NbW2Si6 (Fmmm), (001) surface, 20.5 Å film by PBEsol → vacuum work function 4.48 eV
ScAgGe, (10-10) thin film, about 8 Å thick (on the ordered crystal's own axes), with Cd for the outermost Ag by LDA → vacuum work function 4.52 eV
Sc2Pt3Si2 (Pbam), (010) surface, 8.7 Å film by PBEsol → vacuum work function 3.81 eV
AuAg (R-3m, #166), (11-20) face, 5.7 Å film by vdW-DF → vacuum work function 4.38 eV